GGA-PBEsol run on WAu5 (space group P2/m) finished: V/N = 16.8 Å3/atom
DFT-LDA run on CuSnSeS2 (space group No. 12) finished: N(E) within ~0.2 eV of EF = 0.439 states/eV per atom
PET-OMat-S+D3(BJ) (machine-learned potential) run on MgAlNS (space group No. 123) finished: K0 = 127 GPa
r2SCAN meta-GGA run on nickel ditelluride (space group No. 58) finished: lowest Γ-point phonon frequency excluding acoustic modes (imaginary reported as negative) = 65.07 cm-1
r2SCAN meta-GGA run on lithium aluminum disulfide (space group No. 164) finished: effective mass of electrons = 0.44 m0
GGA-PBEsol run on Cd4HgS4Se (space group No. 160) finished: lowest Γ-point phonon frequency excluding acoustic modes (imaginary reported as negative) = 21.87 cm-1
rMS-RPBEl run on NbRuNiAl (space group No. 216) finished: N(E) within ~0.2 eV of EF = 0.946 states/eV per atom, mean Fermi velocity ⟨vF⟩ = 2.937 10⁵ m/s
HISS run on CaMgPd2Si2 (space group P-3m1), on the lattice of CaMgPd2Ga2 finished: N(E) within ~0.2 eV of EF = 0.346 states/eV per atom